rev-vdW-DF2 run on bare W(110) substrate, ordered monolayer of the carboxylic acid C12H25NO2 (R-COOH → RCOO* + ½ H2, R = 11-aminoundecyl), Γ = 4.72 molecules nm⁻², 1/cell (remark: not checked against measurements) finished: bare-substrate work function = 5.07 eV
optB88-vdW on rev-vdW-DF2 geometries run on bare Ti(0001) substrate, ordered monolayer of the phosphonic acid C10H6F17O3P (R-PO(OH)2 → RPO3H* + ½ H2, R = 1H,1H,2H,2H-perfluorodecyl), Γ = 3.37 molecules nm⁻², 1/cell (remark: not checked against measurements; r2SCAN+rVV10's magnetism here may be an artefact; noisy by about 0.05 eV) finished: bare-substrate work function = 4.58 eV
optB88-vdW on rev-vdW-DF2 geometries run on bare Pd(111), ordered monolayer of the amine C4H11N (R-NH2 → RNH2*, R = butyl), 4.36 molecules per nm², 2 per cell (remark: not checked against measurements; r2SCAN+rVV10's magnetism here may be an artefact; noisy by about 0.05 eV) finished: bare-substrate work function = 5.57 eV
optB88-vdW on rev-vdW-DF2 geometries run on bare Pt(111) substrate, ordered monolayer of the phosphonic acid C12H11O3P (R-PO(OH)2 → RPO3H* + ½ H2, R = biphenyl-4-yl), Γ = 3.75 molecules nm⁻², 1/cell (remark: not checked against measurements; noisy by about 0.05 eV) finished: bare-substrate work function = 6.00 eV